At the HSE06 level, Cr$_2$V$_3$Se$_6$ (P$\bar{3}$1m) shows a calculated smallest direct band-gap energy E$_g$,dir of 0.76 eV.